Simulation summary

Calculations on a neutral As vacancy (site 3 of 3) in InGa4As5 [I-4m2] (30-atom cell, from the pure elements) with DFT-PBEsol yield a formation enthalpy of 3.17 eV.